compound	case	theory	remark	result
a-Al2O3 with F coverage of 7.2 nm⁻²	surface Al atom (bonded to F and 2 O, and to F of the adsorbate; 1.0 Å below the adsorbate-free surface's top heavy atom) beside intact adsorbed SiF4, at a coverage of 0.90/nm²	r²SCAN ΔSCF on r²SCAN+rVV10 geometries	its lab check passed, but had no case like this; one small patch, and a learned potential made the glass; the surface is metastable, as it has a lower form; at best metastable, as a reacted form is lower; a bond of the surface opens	Al 2p3/2 binding energy shift relative to the substrate peak 0.29 eV; initial-state Al 2p3/2 chemical shift referenced to the substrate signal -0.37 eV; core-hole screening contribution to the Al 2p3/2 BE shift relative to the substrate signal 0.66 eV
bare RuAl(110) surface	surface Al atom (bonded to 6 Ru and 3 Al, and to F of the adsorbate; level with the adsorbate-free surface's top heavy atom) beside reacted MoF6 (split into F5Mo (on Al and Ru) and F (on Al and Ru)), at a coverage of 1.00/nm²	r²SCAN ΔSCF on r²SCAN+rVV10 geometries	its lab check passed, but had no case like this; other products may be lower	Al 2p3/2 binding energy shift relative to the substrate peak 0.66 eV; initial-state Al 2p3/2 chemical shift referenced to the substrate signal 0.62 eV; core-hole screening contribution to the Al 2p3/2 BE shift relative to the substrate signal 0.04 eV
bare AlN(10-10) surface	surface Al atom (bonded to 3 N, and to O of the adsorbate; 0.1 Å above the adsorbate-free surface's top heavy atom; one of 2 alike) beside reacted acetylacetone (enol) (split into C5H7O2 (on Al and N) and H (on N)), at a coverage of 1.08/nm²	HSE06 ΔSCF on r²SCAN+rVV10 geometries	its lab check passed, but had no case like this; other products may be lower	Al 2p3/2 binding energy shift relative to the substrate peak 0.51 eV
amorphous SiO2 with a surface OH density of 4.1 nm⁻²	Al atom (bonded to 3 C, and to O of the surface) of intact adsorbed AlMe3, at a coverage of 0.69/nm²	HSE06 ΔSCF on r²SCAN+rVV10 geometries	not checked against measurements; one small patch, and a learned potential made the glass; the surface is metastable, as it has a lower form; at best metastable, as a reacted form is lower	Al 2p3/2 binding energy shift relative to Al bonded to 3 C in gas-phase trimethylaluminum -1.66 eV